At the hybrid DFT (HSE06) level, a neutral native Te interstitial (Teᵢ) in ordered Cd₀.₇₅Zn₀.₂₅S₀.₂₅Te₀.₇₅ in #160 (32 atoms/cell) shows a computed widest band gap in the vicinity of the Fermi level of 1.409 eV and a computed ε(lowest unoccupied) − ε(highest occupied) of 1.409 eV. According to HISS, In₄N₃As(11-20) surface in #156 (film thickness 7.3 Å) has an electron affinity χ of 4.37 eV.